DFT results

Formula & Symmetry & System & Theory & Result \\
\hline
cubic AgSnBi & F-43m & - & BLYP & E_f 0.1 eV/atom \\
rhombohedral La2TeH4 & R-3m & P_Te center, doped with 25% phosphorus & HSE06 & total spin magnetic moment of the cell 1 μ_B; maximum site-projected spin moment 0.319 μ_B \\